First-principles data

| Formula | Case | Method | Remark | ΔE_rxn per O exchanged for 2 F (clean-slab reference, HF consumed, H₂O formed, negative if favored) [eV] |
|---|---|---|---|---|
| free-standing (110) slab of tetragonal (P42/nmc) HfO₂ with 6 cation layers | 2 oxygen per 26 Å² of each face exchanged for 2 fluorine apiece, indices for lattice parameters 3.6, 3.6 and 5.2 Å | r²SCAN on r²SCAN+rVV10 geometries | not checked against measurements; it may have no barrier to the lower form; the bare film was held to its symmetry; only metastable | -2.901 |